interstitial H in non-crystalline In-Zn oxide of metal ratio In:Zn = 1:3, 153-atom cell, configuration 6 by HISS + transition-state theory with r2SCAN prefactors (remark: a learned potential made the glass; the activation energy is too high, to judge by measurements; the highest saddle's energy is only estimated) → activation energy of the defect's diffusivity (charge +1, 100 to 400 °C) 1.36 eV, log10 of the diffusivity's Arrhenius prefactor in cm²/s (charge +1, 100 to 400 °C) -1.8
diffusion of the interstitial Cu along the Σ13 (510)[001] symmetric tilt grain boundary in rock-salt TiN by RPBE (remark: not checked against measurements) → migration barrier (along [001]) 0.41 eV
F⁻ + Si(GeH3)F2⁺ ion-pair channel of gas-phase Si(GeH3)F3 under electron impact by CCSD(T)//ωB97X-D3(BJ) (remark: not checked against measurements) → thermochemical threshold energy at 0 K 10.95 eV
Ni(PF3)(ads) on the mixed Ni–Si termination of NiSi(010) (unit cell edges b < a < c) by RPBE//rev-vdW-DF2 (remark: the same calculation in rev-vdW-DF2 missed its lab check) → formation energy (against Ni(s), HF(g), PH3(g) and H2(g)) -2.48 eV
amorphous SiO2 surface with an OH density of 4.1 nm⁻², inhibitor layer of (dimethylamino)trimethylsilane (bound by SiMe3(NMe2) + H* → SiC3H9* + C2H7N), A = 1.45 nm² per cell by r2SCAN+rVV10 (remark: this method missed its lab check on layers' densities and losses; one patch of a glass that a learned potential made; the slab has a lower form) → saturation coverage (until sites run out or further molecules gain over 0.5 eV less than the first) 2.8 molecules per nm²
reaction BH3(PH3)(g) → BH3(g) + PH3(g) by PBE0-D3(BJ)//ωB97X-D3(BJ) (remark: not checked against measurements) → bond dissociation energy at 0 K 1.15 eV
InGaZnO4 (amorphous, low density, 5.24 g/cm³), Ga atom (bonded to 4 O at 1.81 to 1.85 Å) (the higher in coupling of 2 such), no defects, quench #8 by r2SCAN with semicore states (remark: such values missed their lab check; a learned potential made the glass) → quadrupole coupling C_Q of ⁷¹Ga 13.5 MHz
reaction P2* → 2 P* on Al-terminated θ-CuAl2(001) by rev-vdW-DF2 (remark: not checked against measurements; the surface itself rearranges) → reaction energy (each species adsorbed separately) -1.22 eV
amorphous In-Zn-O with In:Zn = 1:1, O vacancy (charge +1; the missing O was bonded to 4 In; nearest metals In at 2.1 Å, In at 2.3 Å, In at 2.4 Å, In at 2.4 Å and Zn at 3.3 Å) by HSE06 on r2SCAN geometries (remark: not checked against measurements; a learned potential made the glass; it may ionize in a larger cell; this form is never the stable one in HSE06) → standard deviation of the whole ESR pattern from In, Ga and H hyperfine splittings 211.7 mT, standard deviation of the whole ESR pattern from In, Ga and H hyperfine splittings (without the nucleus that adds most) 73.6 mT, participation ratio of the spin (as a share of a cell of about 160 atoms) 0.101
aluminum at the Σ11 [1-10](113) symmetrical tilt grain boundary in body-centered cubic molybdenum, dopant on Mo site, 3.04 dopant atoms/nm² by r2SCAN → shortest Al-Mo distance 2.55 Å, Bader charge of the Al solute 1.26 e, expansion normal to the boundary, relative to the clean one -0.07 Å
gas-phase dissociation SiF2(OEt) → SiF2 + OEt by r2SCAN-D4//ωB97X-D3(BJ) (remark: not checked against measurements; a structure keeps a stray imaginary mode) → bond dissociation energy at 0 K 2.96 eV
CH2NCH2 on Al/Co-terminated CoAl(110) by rev-vdW-DF2 (remark: this method missed its lab check) → formation energy (against CH4(g), NH3(g) and H2(g)) 1.78 eV
an adlayer of EtCp on Ru(0001), 1.59 nm² cell by r2SCAN+rVV10//rev-vdW-DF2 (remark: not checked against measurements) → mean formation energy per adsorbate (0.6 per nm², against CH4(g) and H2(g)) 5.06 eV, mean formation energy per adsorbate (1.3 per nm², against CH4(g) and H2(g)) 5.20 eV, mean formation energy per adsorbate (1.9 per nm², against CH4(g) and H2(g)) 5.29 eV, mean formation energy per adsorbate (2.5 per nm², against CH4(g) and H2(g)) 5.37 eV, mean formation energy per adsorbate (3.1 per nm², against CH4(g) and H2(g)) 5.96 eV, mean formation energy per adsorbate (4.4 per nm², against CH4(g) and H2(g)) 6.75 eV
NH3 adsorbed on fluorinated monoclinic ZrO2(-111), with 18.0 F per nm², coverage 0.75 per nm², intact by r2SCAN+rVV10 in VASP (remark: not checked against measurements; the surface is metastable, as it has a lower form; a bond of the surface opens) → adsorption energy (negative if bound) -1.35 eV
amorphous InGaZnO_x (In/Ga/Zn molar ratio 4/2/3), O atom (bonded to 2 In and 1 Zn; 2.77 Å from the defect) at an O vacancy holding one H (charge -1; as H on metal; the missing O was bonded to 2 In and 2 Zn; nearest metals Zn at 1.8 Å, Zn at 1.9 Å, In at 2.1 Å, In at 2.5 Å and Zn at 3.6 Å) by r2SCAN (remark: such values missed their lab check; a learned potential made the glass; it may ionize in a larger cell; metals trap two of the electrons, and in HSE06 such forms are almost never as stable as charge +1; the sign means little, as η is near 1) → quadrupole coupling C_Q of ¹⁷O -5.66 MHz, field-gradient asymmetry η 0.98
adsorbed RuO4 on a bare β-Mo2N (001) surface, not dissociated, surface concentration 0.69E14 cm-2 by r2SCAN+rVV10 (remark: this method missed its lab check; partly dissociated, with a bond stretched by over 18%; the surface is metastable, as it has a lower form) → adsorption energy (negative if bound) -9.43 eV